First-principles data

With r2SCAN meta-GGA, we obtain for Ga6Nd (P4/nbm, tetragonal) a Bader partial charge averaged over Nd sites of 1.39 e and a Bader partial charge averaged over Ga sites of -0.23 e.
With r2SCAN+rVV10, we obtain for Ga2TeSeS (Cc, monoclinic) a Bader partial charge averaged over Ga sites of 1.02 e, a Bader partial charge averaged over Te sites of -0.44 e, a Bader partial charge averaged over Se sites of -0.70 e and a Bader partial charge averaged over S sites of -0.90 e.
With r2SCAN meta-GGA, we obtain for InAu2Ho2 (P4/mbm, tetragonal) a Bader partial charge averaged over Ho sites of 1.66 e, a Bader partial charge averaged over Au sites of -1.51 e and a Bader partial charge averaged over In sites of -0.30 e.
Calculations on RuNiSr2O6 (Fm-3m, cubic) with r2SCAN+U yield a Bader partial charge averaged over Sr sites of 1.65 e, a Bader partial charge averaged over Ni sites of 1.42 e, a Bader partial charge averaged over Ru sites of 2.23 e and a Bader partial charge averaged over O sites of -1.16 e.